| Formula | Symmetry | Case | Functional | Result |
|---|---|---|---|---|
| CuZn3Ga | Cmcm | - | PET-MAD-S 1.6 (machine-learned potential) | bulk modulus 87 GPa |
| WV<sub>2</sub>O<sub>5</sub>N | Cmm2 | two solute atoms near each other | HSEsol | electronic density of states near the Fermi level (within about 0.4 eV) 0.032 states/eV per atom; spin polarization ratio near the Fermi energy 99.36 %; total spin magnetic moment of the cell 6 μB; highest spin magnetic moment among all atomic sites 1.494 μB |
| HfSi<sub>2</sub>C<sub>3</sub>(100) | Imm2 | slab thickness = 4.8 Å | DFT (PBEsol) | surface energy σ 2.28 J/m^2 |
| delafossite CuAlO<sub>2</sub> | R-3m | substitutional Pt impurity at the Al site, site fraction 1/16 | PBEsol+SOC | total spin magnetic moment of the cell 0.985 μB; highest spin magnetic moment among all atomic sites 0.521 μB; maximum magnitude of the site-projected orbital moment 0.066 μB |
| Ba<sub>2</sub>Ag<sub>2</sub>CoO<sub>2</sub>Se<sub>2</sub>(100) | I4/mmm | slab thickness = 4.0 Å | PBEsol+DMFT | largest long-lived d-shell local moment in the paramagnetic state 2.661 μB; largest unscreened (instantaneous) d-shell local moment 2.718 μB |
| SrHfP<sub>2</sub>(11-20) | R3m | slab thickness = 9.6 Å | r2SCAN+SOC | E<sub>vac</sub> − E<sub>VBM</sub> 3.41 eV |
| Ca<sub>2</sub>Pd<sub>3</sub>AuSi<sub>4</sub> | P-4m2 | substitutional Cu impurity at the Au site, site fraction 1/4 | PET-OMat-S (machine-learned potential) | substitution energy E<sub>sub</sub> 0.27 eV |
| BaSi2 | P6/mmm | Rb substituting for Ba, 1 in 12 | DFT (r2SCAN) | substitution energy E<sub>sub</sub> 1.65 eV |